Simulation summary

r2SCAN+rVV10 gives K2SeBr6 [#225] a gap slope with pressure of -99.4 meV/GPa, a computed gap slope with log volume of 1.87 eV, a computed least direct gap slope with log volume of 1.10 eV and a hydrostatic bulk modulus of 18.8 GPa. When it is measured, the bulk modulus is 16.7 GPa.
r2SCAN gives MgMoO4 [#141] a gap slope with pressure of -7.4 meV/GPa, a computed gap slope with log volume of 0.72 eV, a computed least direct gap slope with log volume of 0.72 eV and a hydrostatic bulk modulus of 96.9 GPa.
r2SCAN+U predicts that Zn3CoO4 [#31] has a gap slope with pressure of 6.7 meV/GPa, a computed gap slope with log volume of -1.00 eV, a computed least direct gap slope with log volume of -1.12 eV, a log moment slope with log volume of 0.03 and a hydrostatic bulk modulus of 149 GPa.
r2SCAN+rVV10 predicts that C9H16N3O2P [#4] has a gap slope with pressure of -138 meV/GPa, a computed gap slope with log volume of 1.91 eV, a computed least direct gap slope with log volume of 1.45 eV and a hydrostatic bulk modulus of 13.8 GPa.
r2SCAN predicts that dolomite-type SrSn(BO3)2 [R-3] has a gap slope with pressure of 66.1 meV/GPa, a computed gap slope with log volume of -7.28 eV, a computed least direct gap slope with log volume of -7.13 eV and a hydrostatic bulk modulus of 110 GPa.
r2SCAN+rVV10 predicts that C6H8Cl2N2Pd [#13] has a gap slope with pressure of -93.5 meV/GPa, a computed gap slope with log volume of 1.52 eV, a computed least direct gap slope with log volume of 1.43 eV and a hydrostatic bulk modulus of 16.3 GPa.
r2SCAN gives Ba3V4O13 [#15] a gap slope with pressure of 22.3 meV/GPa, a computed gap slope with log volume of -0.93 eV, a computed least direct gap slope with log volume of -0.72 eV and a hydrostatic bulk modulus of 41.5 GPa.
r2SCAN gives Ba2SnOF6 [#9] a gap slope with pressure of 68.6 meV/GPa, a computed gap slope with log volume of -4.05 eV, a computed least direct gap slope with log volume of -4.70 eV and a hydrostatic bulk modulus of 59.0 GPa.
r2SCAN gives BiMgIO6 [#149] a gap slope with pressure of -1.4 meV/GPa, a computed gap slope with log volume of 0.18 eV, a computed least direct gap slope with log volume of 0.00 eV and a hydrostatic bulk modulus of 129 GPa.
r2SCAN+rVV10 gives BaCu2SnSeS3 [#1] a gap slope with pressure of 50.6 meV/GPa, a computed gap slope with log volume of -1.94 eV, a computed least direct gap slope with log volume of -1.94 eV and a hydrostatic bulk modulus of 38.5 GPa.
r2SCAN gives SrY2PdO6 [#14] a gap slope with pressure of 11.5 meV/GPa, a computed gap slope with log volume of -1.27 eV, a computed least direct gap slope with log volume of -2.44 eV and a hydrostatic bulk modulus of 110 GPa.
r2SCAN+rVV10 predicts that half-Heusler CePtBi has a gap slope with pressure of 13.1 meV/GPa, a computed gap slope with log volume of -1.19 eV, a computed least direct gap slope with log volume of -4.52 eV, a log moment slope with log volume of 0.40 and a hydrostatic bulk modulus of 91.0 GPa.
r2SCAN+rVV10 gives OsOCl2 [#71] a gap slope with pressure of -18.9 meV/GPa, a computed gap slope with log volume of 0.57 eV, a computed least direct gap slope with log volume of 0.52 eV, a log moment slope with log volume of 0.27 and a hydrostatic bulk modulus of 30.3 GPa.
r2SCAN+rVV10 predicts that C16H6O10V2 [I4122] has a gap slope with pressure of -31.9 meV/GPa, a computed gap slope with log volume of 1.37 eV, a computed least direct gap slope with log volume of 1.19 eV, a log moment slope with log volume of 0.26 and a hydrostatic bulk modulus of 42.8 GPa.
r2SCAN+U predicts that BaCrSbO6 [#149] has a gap slope with pressure of 5.4 meV/GPa, a computed gap slope with log volume of -0.46 eV, a computed least direct gap slope with log volume of -0.61 eV, a log moment slope with log volume of 0.50 and a hydrostatic bulk modulus of 85.1 GPa.
r2SCAN+rVV10 predicts that C7H5O2Cl [P-1] has a gap slope with pressure of -156 meV/GPa, a computed gap slope with log volume of 1.94 eV, a computed least direct gap slope with log volume of 1.99 eV and a hydrostatic bulk modulus of 12.4 GPa.